Calculated properties

According to DFT-LDA, a neutral Cd vacancy (site 3 of 3) in Rh2Cd5 [Pbam] (28-atom cell) has a density of states within about 0.4 eV of the Fermi energy of 0.379 states/eV per atom.
According to r2SCAN meta-GGA, the (001) surface of Mg₂GeO₄ [Fddd] (10.8 Å film) has an IP of 7.03 eV.
At the optB88-vdW level, a neutral palladium vacancy in Ti₆PdAu [Pm3̄] (32-atom cell, from the pure elements) (remark: doubtful: it includes the strain energy of another functional's geometry) shows a formation energy of 4.04 eV.
According to r2SCAN+rVV10, Mo₂CoNi [I4/mmm] has a density of states within about 0.4 eV of the Fermi energy of 0.703 states/eV per atom, a near-E_F spin polarization of 24.41 % and a maximum site-projected spin moment of 1.317 μB.
According to SG4, a neutral silicon vacancy (site 3 of 10) in GeSi₁₃C₂ [Cm] (32-atom cell, from the pure elements) (remark: doubtful: it includes the strain energy of another functional's geometry) has a formation energy of 1.30 eV.
According to DFT (PBEsol), neutral antisite molybdenum on the ruthenium sublattice (next to 3 Mo, 8 Ru and 1 W) in WMo₃Ru₁₂ [P6̄m2] (48-atom cell) has a density of states within about 0.4 eV of the Fermi energy of 0.967 states/eV per atom.
At the r2SCAN meta-GGA level, a bismuth atom occupying a germanium lattice site (next to 10 Mo) in Mo₅Ge₃ [C2/c] (1 in 12) shows a unit cell dimension a of 11.10 Å, a unit cell dimension b of 9.923 Å, a length of lattice vector c of 4.989 Å, an average bond length at the dopant site (10 nearest neighbors) of 2.830 Å and a change in average atomic volume of 2.116 %.
At the PET-MAD-S 1.6 (machine-learned potential) level, MoAs [P6̄m2] shows an average volume per atom of 16.2 Å³/atom.
At the HSE06+D3 level, an ultrathin sheet of Re₂SSe₃ [P1̄] (3 layers) shows an IP of 5.75 eV.
At the r2SCAN+D4+SOC level, the (100) surface of CdHg₂Te₃ [I4̄m2] (4.6 Å film) (remark: doubtful: it includes the strain energy of another functional's geometry) shows a surface formation energy of 0.23 J m-2.
According to r2SCAN meta-GGA, a barium atom occupying a strontium lattice site in SrPt₃P [C2/m] (1 in 6) (remark: doubtful: the cells may differ in a second way, such as a distortion that only some of them made, so their differences needn't come from the stated change) has a substitutional energy of 0.31 eV.
At the r2SCAN+D3(BJ) level, a tantalum atom occupying an indium lattice site in zinc-blende InSb (1 in 16) (remark: doubtful) shows a substitutional energy of 2.57 eV.
At the HSE06 hybrid DFT level, Ni substituting for S in SO3 [P21/c] (1 in 8) shows a calculated maximum gap around the Fermi energy of 3.880 eV, a calculated ε(lowest unoccupied) − ε(highest occupied) of 2.267 eV, a M_tot per cell of 2 μB and a maximum site-projected spin moment of 0.868 μB.
At the rVV10 level, an ultrathin sheet of HgGaTeI [P3m1] (1 layer) shows a CBM effective mass of 0.12 mₑ.
According to DFT (PBEsol), the (110) surface of Ni₂AgSi [P4/mmm] (7.7 Å film) has a work function Φ of 4.64 eV.
According to r2SCAN+SOC, Y₂ScZn [P4mm] (remark: doubtful: it includes the strain energy of another functional's geometry) has an E_f of -0.17 eV per atom.
At the r2SCAN meta-GGA level, Ti2Co2Cu2GaAl [P-4m2] shows a unit cell dimension a of 4.151 Å and a length of lattice vector c of 5.880 Å.
According to r2SCAN+SOC, a neutral Pt vacancy (site 2 of 5) in MoPt12In3 [P4/mmm] (32-atom cell) has a density of states within about 0.4 eV of the Fermi energy of 0.617 states/eV per atom.
According to r2SCAN meta-GGA, Pd3Al [I4/mcm] has a density of states within about 0.2 eV of the Fermi energy of 0.465 states/eV per atom.
At the r2SCAN meta-GGA level, a cadmium atom occupying a manganese lattice site in Li₂MnBr₅ [Cm] (1 in 4) shows a substitutional energy of 1.71 eV.
At the TM level, a copper atom occupying a tin lattice site in Pb₂SnSe₂Te [P3m1] (1 in 4) (remark: doubtful: it includes the strain energy of another functional's geometry) shows a substitutional energy of 1.32 eV.
According to TPSSh, gamma-InSe [R3m] has a calculated maximum gap around the Fermi energy of 1.097 eV and a calculated ε(lowest unoccupied) − ε(highest occupied) of 1.097 eV. In experiments on it, the band gap is 1.32 eV (rhombohedral, indirect).
According to SG4, Nb₄CuSi [P4/mcc] has a density of states within about 0.4 eV of the Fermi energy of 0.868 states/eV per atom.
According to HSEsol+SOC, the (110) surface of HfZrMoIr [F4̄3m] (4.6 Å film) (remark: doubtful: it includes the strain energy of another functional's geometry) has a surface formation energy of 2.54 J m-2.
According to DFT (PBEsol), a scandium atom occupying a germanium lattice site in A15 Nb₃Ge [Pm3̄n] (12.5% Sc) has a density of states within about 0.4 eV of the Fermi energy of 1.011 states/eV per atom.
At the r2SCAN+D3(BJ) level, Ti₂VSe₆ [C2/m] shows a unit cell dimension a of 16.10 Å, a unit cell dimension b of 3.474 Å, a length of lattice vector c of 7.431 Å, a density of 5.230 g/cm^3, an average nearest-neighbour interatomic distance of 2.522 Å and a lattice angle β of the conventional cell of 108.6 deg.
According to TASK, a neutral indium vacancy in AgCu₄In [F4̄3m] (24-atom cell) has a density of states within about 0.4 eV of the Fermi energy of 0.302 states/eV per atom.
At the HSE06 hybrid DFT level, a neutral indium vacancy (site 6 of 6) in In₃N₂As [Cm] (36-atom cell) shows a density of states within about 0.4 eV of the Fermi energy of 0.089 states/eV per atom.
According to r2SCAN meta-GGA, an indium atom occupying a cadmium lattice site (site 2 of 4) in Cd₅Hg₃Te₈ [P4̄] (1 in 10) has a unit cell dimension a of 6.592 Å, a length of lattice vector c of 13.19 Å, an average bond length at the dopant site (4 nearest neighbors) of 2.894 Å and a change in average atomic volume of 1.303 %.
At the r2SCAN meta-GGA level, the (110) surface of Mg₃BN₃ [P4/mmm] (6.5 Å film) shows an IP of 3.97 eV.
According to PET-MAD-S 1.6 (machine-learned potential), a bromine atom occupying a sulfur lattice site (site 2 of 7) in Ta₃WS₇Se [Cm] (1 in 21) (remark: doubtful: it includes the strain energy of another functional's geometry) has a substitutional energy of -0.15 eV.
At the r2SCAN meta-GGA level, hedyphane (Ca₂Pb₃As₃O₁₂Cl) shows an incompressibility of 67 GPa.